DFT results

At the GGA-PBEsol level, interstitial F at the metastable form of the coincidence interface of C54 TiSi2(001) with N-terminated wurtzite AlN(000-1) (one solute atom per 0.79 nm², matched at 4:9 surface cells, rotated by 0.1°, AlN strained by 2.5% and 1.9%, with a the shortest axis and c the longest) (remark: the same calculation in r2SCAN missed its lab check; an idealized interface, with no sites tried inside the AlN; the clean interface may be only metastable; a lower, rearranged form on a fracture surface isn't counted; the conductor would break within itself first; the fracture surfaces are metastable; includes a transfer of charge that parted faces wouldn't have) shows a ΔW_sep per solute atom (Rice-Wang), solute on the AlN fracture surface, negative for embrittlement of 1.77 eV.

At the GGA-PBEsol level, Re segregant at the N-terminated Cu(111)/WC-type TaN(0001) coincidence interface (one solute atom per 0.66 nm², with TaN strained -0.6% and -0.6% to fit a 4:3 surface-cell match at 30° rotation) (remark: the same calculation in r2SCAN missed its lab check; an idealized interface, with no sites tried inside the TaN; the fracture surfaces are metastable) shows a change in ideal work of separation per segregant atom, Rice-Wang thermodynamic model, segregant on the Cu fracture surface (negative if embrittling) of 1.12 eV.

According to r²SCAN, Cr at the bcc Mo Σ13 (510)[001] symmetric tilt boundary (A = 0.76 nm² per solute) (remark: only its sign was checked against measurements) has a Rice-Wang embrittlement energy per solute atom, signed negative for embrittlers and positive for cohesion enhancers, solute at its lowest-energy site on either fracture surface of -0.60 eV and a ΔW_sep per unit area with the solute on its preferred fracture surface, at the most stable site of -0.13 J m⁻².

At the RPBE level, Mo at the coincidence-site interface joining Ru(0001) to TiN(001) (one solute atom per 1.01 nm², with TiN strained 3.1% and -0.2% to fit a 16:11 surface-cell match at 4.3° rotation) (remark: the same calculation in r2SCAN missed its lab check; an idealized interface, with no sites tried inside the TiN) shows a change in ideal work of separation per segregant atom, Rice-Wang thermodynamic model, segregant on the Ru fracture surface (negative if embrittling) of -0.09 eV.

At the RPBE level, Si substituting for Al at the coincidence interface of Al3Sc(111) with Si-terminated 3C-SiC(111) (one solute atom per 1.16 nm², with SiC strained 4.1% and 4.1% to fit a 4:13 surface-cell match at 13.9° rotation) (remark: the same calculation in r2SCAN missed its lab check; an idealized interface, with no sites tried inside the SiC; the conductor would break within itself first; includes a transfer of charge that parted faces wouldn't have) shows a ΔW_sep per solute atom (Rice-Wang), solute on the SiC fracture surface, negative for embrittlement of 0.25 eV.

According to r²SCAN, Si at the coincidence interface of Ir(111) with Al-terminated α-Al2O3(0001) (one solute atom per 0.77 nm², matched at 3:1 surface cells, rotated by 30°, Al2O3 strained by -1.1% and -1.1%) (remark: this method missed its lab check; an idealized interface, with no sites tried inside the Al2O3; the cell's two interfaces act on each other across the thin layer) has a change in ideal work of separation per segregant atom, Rice-Wang thermodynamic model, segregant on the Ir fracture surface (negative if embrittling) of 0.58 eV and a Δ(2γ_int), solute on the Ir fracture surface of 0.12 J m⁻².

According to GGA-PBEsol, substitutional Mg on the Al sublattice at the Σ5 (310)/[001] STGB in θ-CuAl2 (A = 0.91 nm² per solute) (remark: not checked against measurements) has a Rice-Wang embrittlement energy per solute atom, signed negative for embrittlers and positive for cohesion enhancers, solute at its lowest-energy site on either fracture surface of -0.07 eV.

According to r²SCAN, F at the Σ5 (210)[001] symmetric tilt grain boundary in fcc Au (one solute atom per 0.76 nm²) (remark: only its sign was checked against measurements) has a free-surface minus interface segregation energy per solute atom (Rice-Wang, negative = embrittling), with the solute at its as-cleaved surface site of -0.44 eV and a change in work of separation per unit area (solute left in its as-cleaved position) of -0.09 J m⁻².

At the GGA-PBEsol level, interstitial fluorine at the coincidence boundary between the (110) face of tetragonal MoSi2 and the N-terminated TiN(111) surface (one solute atom per 0.71 nm², with TiN strained 0.9% and 0.6% to fit a 4:9 surface-cell match at 0.1° rotation) (remark: the same calculation in r2SCAN missed its lab check; an idealized interface, with no sites tried inside the TiN; the fracture surfaces are metastable) shows a ΔW_sep per solute atom (Rice-Wang), solute on the MoSi2 fracture surface, negative for embrittlement of -2.30 eV.

According to r²SCAN, In impurity at the coincidence-matched Ru(0001)/Ta(110) (bcc) heterointerface (0.76 nm² of interface per solute atom, supercell with 6:5 surface cells, rotation angle 19.5°, in-plane strains in Ta of 0.2% and -1.8%) (remark: this method missed its lab check; an idealized interface, with no sites tried inside the Ta; the conductor would break within itself first) has a change in ideal work of separation per segregant atom, Rice-Wang thermodynamic model, segregant on the Ru fracture surface (negative if embrittling) of -2.04 eV and a Δ(2γ_int), solute on the Ru fracture surface of -0.43 J m⁻².

According to RPBE, Zr_Al at the Σ5 (310)[001] STGB of CsCl-type RhAl (A = 0.84 nm² per solute) (remark: not checked against measurements) has a Rice-Wang embrittlement energy per solute atom, signed negative for embrittlers and positive for cohesion enhancers, solute at its lowest-energy site on either fracture surface of 0.22 eV.

According to r2SCAN+rVV10, P at the coincidence interface of Ru(0001) with two sheets of graphene (solute coverage of one atom per 0.82 nm², surface unit cells matched 13:16, relative rotation 13.9°, -1% and -1% strain on graphene) (remark: the same calculation in r2SCAN missed its lab check; an idealized interface, with no sites tried inside the graphene) has a segregation-induced change in the ideal work of separation per solute atom left on the graphene side (Rice-Wang, negative = embrittling) of 4.94 eV and a ΔW_sep per area, solute on the graphene fracture surface of 0.97 J m⁻².

According to r²SCAN, Mg substituting for Si at the (112)[1-10] symmetric tilt grain boundary in C11b WSi2 (one solute atom per 0.82 nm²) (remark: not checked against measurements) has a Rice-Wang embrittlement energy per solute atom, signed negative for embrittlers and positive for cohesion enhancers, solute at its lowest-energy site on either fracture surface of -0.13 eV, a ΔW_sep per unit area with the solute on its preferred fracture surface, at the most stable site of -0.03 J m⁻² and a surface segregation energy from a substitutional site in bulk WSi2, solute at its most stable site on either fracture surface (negative if bound) of -0.67 eV.

According to RPBE, substitutional Cu on the Al sublattice at the Σ7 (321)/[-111] STGB in CsCl-type RuAl (A = 1.00 nm² per solute) (remark: not checked against measurements) has a Rice-Wang embrittlement energy per solute atom, signed negative for embrittlers and positive for cohesion enhancers, solute at its lowest-energy site on either fracture surface of -0.22 eV.

According to r²SCAN, Cl on a Si site at the Si-terminated NiSi2(111)/N-terminated TiN(111) coincidence interface (one solute atom per 0.88 nm², with TiN strained -2.8% and -2.8% to fit a 7:12 surface-cell match at 10.9° rotation) (remark: this method missed its lab check; an idealized interface, with no sites tried inside the TiN; the fracture surfaces are metastable; a lower, rearranged form isn't counted; the conductor would break within itself first) has a ΔW_sep per solute atom (Rice-Wang), solute on the NiSi2 fracture surface, negative for embrittlement of -3.43 eV and a change in work of separation per unit area, solute on the NiSi2 fracture surface of -0.63 J m⁻².

At the GGA-PBEsol level, C solute at the bcc W Σ5 (001) twist grain boundary (A = 1.00 nm² per solute) (remark: only its sign in r2SCAN was checked against measurements) shows a Rice-Wang embrittlement energy per solute atom, signed negative for embrittlers and positive for cohesion enhancers, solute at its lowest-energy site on either fracture surface of 0.11 eV.